DFT results

| Crystal | Space group | System | Theory | Remark | Result |
|---|---|---|---|---|---|
| UTcC2 | Pnma | (001) surface, 5.5 Å film | MACE-MPA-0 (machine-learned potential) | - | surface energy γ 2.26 J/m² |
| BaSr5In2Ga2Sn4 | C2, no. 5 | - | MACE-MPA-0 (machine-learned potential) | - | highest phonon frequency at q = 0 for the cell used in the calculation 186.1 cm⁻¹; enthalpy of mixing ΔH_mix from the Imm2 end members Ba3InGaSn2 and Sr3InGaSn2 9.485 meV/atom |
| ScGeSbTe4 | Cm, no. 8 | neutral scandium vacancy (site 2 of 2), 42-atom cell | r²SCAN | - | average displacement of first-nearest-neighbor atoms away from the defect site 0.003 Å; max. displacement of host atoms 0.766 Å |
| stannite-type Cu2HgGeS4 | - | tantalum atom occupying a copper lattice site, 1 in 8 | r²SCAN | - | lattice constant a 5.469 Å; length of lattice vector c 11.12 Å; average bond length at the dopant site (4 nearest neighbors) 2.313 Å; change in cell volume per atom 4.436 % |
| In3GaO6 | R-3 | Ge substituting for Ga (site 2 of 2), 1 in 4 | PBEsol | doubtful | ΔE_sub 0.82 eV |
| Cd4HgSTe4(11-20) surface | R3m, no. 160 | 6.8 Å film | HSE06 | - | surface energy γ 0.22 J/m² |
| orthorhombic TiNiSi | Pnma, no. 62 | neutral nickel antisite on the titanium site, 24-atom cell | r²SCAN | - | average displacement of first-nearest-neighbor atoms away from the defect site -0.026 Å; max. displacement of host atoms 0.091 Å |
| Nb4VIr5(101) surface | P4/mmm, no. 123 | 11.2 Å film | r²SCAN+SOC | doubtful: it includes the strain energy of another functional's geometry | surface energy γ 2.89 J/m² |
| V6IrAl | Pm-3 | neutral V vacancy, 32-atom cell, from the pure elements | HSE06 | doubtful: it includes the strain energy of another functional's geometry | formation energy E_f 3.42 eV |
| Ba2IrO4 | I4/mmm | (100) surface, 10.0 Å film | SCAN+rVV10 | doubtful: it includes the strain energy of another functional's geometry | surface energy γ 1.27 J/m² |
| Pt3Ag2(0001) surface | R-3m, no. 166 | 11.7 Å film | PET-OMat-S (machine-learned potential) | - | surface energy γ 1.03 J/m² |
| VTaO4 | P21/c | (001) surface, 5.0 Å film | r²SCAN+D3(BJ) | - | ionization potential (IP) 4.92 eV |
| PbSn2ZnS4 | Cm, no. 8 | neutral sulfur vacancy (site 4 of 4), 32-atom cell, from the pure elements | PBEsol+D3(BJ) | doubtful: it includes the strain energy of another functional's geometry | formation energy E_f 2.66 eV |
| LaCo2 | P6/mmm | (11-20) surface, 5.8 Å film | r²SCAN | - | mean density of states in a window of roughly ±0.2 eV centred on EF 0.509 states/eV per atom; spin polarization ratio near the Fermi energy -36.34 %; max. atomic spin moment ms 1.794 μ_B |
| Hf2Ge(101) surface | I4/mcm, no. 140 | 10.2 Å film | HSE06 | - | mean density of states in a window of roughly ±0.2 eV centred on EF 0.348 states/eV per atom |
| Mg2Pd3Si | R-3m, no. 166 | germanium atom occupying a silicon lattice site, 1 in 4 | SCAN+rVV10 | doubtful: it includes the strain energy of another functional's geometry | ΔE_sub 0.27 eV |